First-principles data

Task: estimate the DFT (r2SCAN) result for Cr3Co6NiH10 (C2/m).
Answer: ρ_calc 6.94 g/cm3, signed distance to the hull of all other phases (positive above) 97 meV per atom, E_coh 3.25 eV/atom and DOS at the Fermi level 0.36 per eV per atom

Q: What does hybrid DFT (HSE06) give for TiNaSi2O6 pyroxene (C2/c, #15)?
A: The calculated bandgap energy is 2.80 eV.

Task: estimate the DFT (r2SCAN) result for TaInTl2S5 (P21/m, #11).
Answer: ΔEf -0.80 eV/atom

Q: What does r²SCAN+U give for Fe3GaO6 (P-1)?
A: The mean atomic volume is 11.0 Å³/atom.

Q: What does DFT (r2SCAN) give for Ag2OF (Cmcm)?
A: The magnetic moment per atom is 0.00 μB per atom.

Q: What does DFT (r2SCAN) give for Mo5Co2N8 (P2/m, #10)?
A: The ΔEf is -0.43 eV/atom.

Task: estimate the DFT (r2SCAN) result for Ir2Ni (Immm, #71).
Answer: ΔEf -0.01 eV/atom

Q: What does DFT (r2SCAN) give for GaSi3 (Cmce, #64)?
A: The ρ_calc is 3.17 g/cm3, the signed distance to the hull of all other phases (positive above) is 30 meV per atom, the E_coh is 4.18 eV/atom and the DOS at the Fermi level is 0.11 per eV per atom.

Q: What does DFT (r2SCAN) give for FeTaSi (Ama2, #40)?
A: The ΔEf is -0.51 eV/atom.

Task: estimate the DFT (r2SCAN) result for Ca4As6O19 (I23, #197).
Answer: ΔEf -1.97 eV/atom

Q: What does r²SCAN+U give for NiFeHTeO6 (P21)?
A: The B0 is 156 GPa.

Q: What does DFT (r2SCAN) give for the (111) Pd6FeTm surface (P4/mmm, #123)?
A: The specific surface energy is 1.71 J m⁻².